Simulation summary

## Ge(100)(2×1) with two Br atoms per dimer (one on each Ge), etch step (*Ge)GeBr3 + HBr(g) → *GeH + GeBr4(g) (HBr breaking the last Ge-Ge back bond; once the site has reacted with 2 HBr), 1.28 nm² surface cell
RPBE//r2SCAN+rVV10 results
remark: not checked against measurements; includes the strain of a crowded layer
pre-reaction adsorption energy (negative = favorable): 0.07 eV